Computed values

| compound | space group | case | functional | remark | formation enthalpy [eV per atom] |
|---|---|---|---|---|---|
| tetragonal Ni3Pt4Ir | I4/mmm | - | MACE-MPA-0 (machine-learned potential) | - | -0.03 |
| tetragonal InAg | P4mm | relaxed from Cmm2 | SCAN | doubtful: it includes the strain energy of another functional's geometry | 0.02 |
| trigonal Ge3Cl4Br2 | P-3m1 | - | r2SCAN+rVV10 | - | -0.82 |
| hexagonal AlAgNb4C2 | P-6m2 | - | BLYP | doubtful: it includes the strain energy of another functional's geometry | -0.41 |
| MgIrLi2 | F-43m | - | RPA@r2SCAN | doubtful: it includes the strain energy of another functional's geometry | -0.12 |
| hexagonal Cu3V | P6_3/mmc | - | DFT (LDA) | - | 0.21 |
| tetragonal Zn2Cu2RbAs3 | P-4m2 | - | AM05 | - | -0.08 |
| WSn2 | Fddd | - | r2SCAN+rVV10 | - | 0.22 |